Au9CuIn2 (space group P4/mmm) / r2SCAN+SOC / DOS near EF (about ±0.4 eV) 0.317 states/eV per atom
monoclinic Co2Ni3Al2 (100) (space group C2/m), 7.5 Å slab / PBEsol+DMFT / maximum PM-phase persistent d-shell moment 1.297 Bohr magnetons / instantaneous d-shell moment (maximum over sites) 1.702 Bohr magnetons / mass enhancement m*/m 3.597
orthorhombic GaAl4PSb4 (100) (space group Imm2), 4.3 Å slab / PBEsol / computed bandgap 1.5 eV
rhombohedral HgGaSbTe (11-20) (space group R3m), 6.6 Å slab / r2SCAN+D3(BJ) / specific surface energy 0.4 J m⁻²
hexagonal NbMoRuC (space group P-6m2) / HSE06 / computed bandgap 0.0 eV
VIr2Te3Se3 (space group Cm) / SevenNet-0 (machine-learned potential) / E_f -0.3 eV/atom
MgRhIn2 (space group Cmcm), (001) surface, 8.4 Å film / LDA / WF 3.9 eV
trigonal Ba3Hf2ZrO9 (space group P-3m1), S substituting for O (S_{O}) (next to 1 Hf and 1 Zr), 1/18 substitution / PBEsol / substitution energy E_sub 3.6 eV
orthorhombic YSc2Cu (space group Cmcm) / r²SCAN / volume per atom 23 Å3/atom
triclinic HgTl4S2 (100) (space group P-1), 15.5 Å slab / r²SCAN / ionization potential (IP) 4.5 eV
hexagonal ZrTi5 (10-10) (space group P-62m), 13.3 Å slab / PBEsol / specific surface energy 2.2 J m⁻²
orthorhombic Ir2Co3PtAl2 (space group Pmmm) / PBEsol+DMFT / maximum PM-phase persistent d-shell moment 0.619 Bohr magnetons / instantaneous d-shell moment (maximum over sites) 1.566 Bohr magnetons / mass enhancement m*/m 1.648
tetragonal HfTe (space group P4/nmm), 2D form, 3 monolayers / LDA / WF 3.7 eV
cubic Mg2AuAg (space group Fm-3m), Ca substituting for Mg (Ca_{Mg}), 1/16 substitution / r2SCAN+SOC / DOS near EF (about ±0.4 eV) 0.282 states/eV per atom
monoclinic Cs2SrSn2Se4 (space group C2/m) / HISS / electron effective mass 0.35 mₑ
MnFeS2 (space group P-4m2) / rVV10 (remark: doubtful) / E_f -0.6 eV/atom
rhombohedral La3Y5S8 (space group R-3m), neutral vacant La site (Va_{La}), relative to the pure elements, supercell of 32 atoms / PBEsol / defect formation enthalpy ΔHf 2.1 eV
cubic ScCoNiGa (space group F-43m), neutral Sc-on-Co antisite defect (Sc_{Co}), 32 atoms/cell / r²SCAN / DOS near EF (about ±0.4 eV) 0.341 states/eV per atom / spin polarization near the Fermi level 55.16 % / net spin magnetisation per cell 8.427 Bohr magnetons / largest atomic spin magnetic moment 1.323 Bohr magnetons
tetragonal KAg2VO4 (100) (space group I-42m), 5.8 Å slab / HISS / ionization potential (IP) 6.4 eV
AlB2N3, O substituting for N (O_{N}) in a sheet, 16.7% O-doped / HSE06 / vertical height h between the lowest and highest atoms 0.939 Å / mean dopant-site bond length (CN = 2) 1.466 Å / relative change in area per atom -2.390 %
NbSe2 (space group P63/mmc), Sc substituting for Nb (site 2 of 2), 1 in 12 / HSE06+D3(BJ) / DOS near EF (about ±0.4 eV) 0.486 states/eV per atom
trigonal Ti2AgAl3 (11-20) (space group P3m1), 7.3 Å slab / r²SCAN / DOS near EF (about ±0.2 eV) 0.757 states/eV per atom
rhombohedral Hf2Ti3Al2C3 (space group R3m), N substituting for C (N_{C}) (next to 6 Hf), 1/12 substitution / r2SCAN+SOC / DOS near EF (about ±0.4 eV) 0.309 states/eV per atom
tetragonal SrMg6Al2 (space group P4/mmm), neutral vacant Mg site (Va_{Mg}) (site 2 of 3), 72 atoms/cell / HISS / DOS near EF (about ±0.4 eV) 0.385 states/eV per atom